First-principles data

1. SiBCN (amorphous, 8 at% H, model formula Si$_{28}$B$_{24}$N$_{54}$C$_{8}$H$_{10}$), reaction B-N + HF → B-F + H-N of one molecule with one B-N bond, at one 1.45 Å bond picked for a low transition state and for a low product, with the attacked B bonded to 3 N, and the leaving N to 1 H and 2 B at angles of 104° and 118° to the bond: r²SCAN+rVV10 (remark: the glass is a bond-switching model; this glass's gap and easiest reactions may be those of defects; the highest of 2 saddles; the attacked bond doesn't fully break) ZPE of the transition state minus that of the free gas and the empty glass 0.04 eV
2. glassy Y$_{2}$Si$_{2}$O$_{7}$, reaction Y-O + H2O → Y-OH + H-O of one molecule with one Y-O bond, at one representative 2.37 Å Y–O bond, attacked Y coordinated by 7 O, leaving O by 1 Si and 2 Y at 87° and 129° to that bond: r²SCAN+rVV10 (remark: a learned potential made the glass; other bonds change too; rough, as the saddle's unstable mode wasn't resolved; the attacked bond doesn't fully break) ZPE of the transition state minus that of the free gas and the empty glass 0.06 eV
3. hydrogenated amorphous silicon carbonitride (SiCN:H) with 39% H (modelled as Si36N22C28H54), reaction Si-H + H2O → Si-OH + H2 of one molecule with one Si-H bond, at one 1.49 Å bond picked for a low transition state, with the attacked Si bonded to 1 H, 2 N and 1 C, and the leaving H to 1 Si: r²SCAN+rVV10 (remark: the glass is a bond-switching model; other bonds change too; rough, as the saddle's unstable mode wasn't resolved) ZPE of the transition state minus that of the free gas and the empty glass -0.04 eV
4. Si(111) terminated with one H per outermost Si atom, etch step Cl(g) → Cl (on the site's own Si), with none of the surface's bonds parted (the first reaction of Cl• near the Si-Si back bond of (*Si)3SiCl), surface area of 1.15 nm² per cell: r²SCAN+rVV10 (remark: its electronic state is in doubt; the etchant has already bound at the start; the saddle may be that of another motion; without the halogen atom's spin-orbit coupling) zero-point energy correction to the transition-state energy, relative to the separated reactants 0.00 eV
5. phosphosilicate glass with one P to eight Si (modelled as Si32P4O74), reaction P-O + H2 → P-H + H-O of one molecule with one P-O bond, at one 1.59 Å bond picked as typical, with the attacked P bonded to 4 O, and the leaving O to 2 P at an angle of 133° to the bond: r²SCAN+rVV10 (remark: the glass is a bond-switching model; the highest of 2 saddles; the H passes by way of another atom; a higher saddle may lie on the way) ZPE of the transition state minus that of the free gas and the empty glass 0.13 eV
6. B/P co-doped amorphous silica (3 B and 2 P per 14 Si, Si$_{28}$B$_{6}$P$_{4}$O$_{75}$ supercell), reaction Si-O + HF → Si-F + H-O of one molecule with one Si-O bond, attack on Si bonded to 4 O, cleaving one typical 1.62 Å bond to O that bridges 2 Si at 143°: r²SCAN+rVV10 (remark: the glass is a bond-switching model; the highest of 2 saddles) ZPE of the transition state minus that of the free gas and the empty glass 0.02 eV
7. amorphous SiO2 with 4.1 OH per nm², carrying the product of O-H* + RuCp2 → O-Ru(C5H5)* + CpH, reaction Ru(C5H5)* + H2 → RuH* + CpH, 1.45 nm² cell: r²SCAN+rVV10 (remark: a structure isn't fully relaxed; one patch of a glass that a learned potential made; the precursor's own reaction is doubtful; the slab has a lower form) zero-point energy correction to the transition-state energy relative to the separated reactants 0.19 eV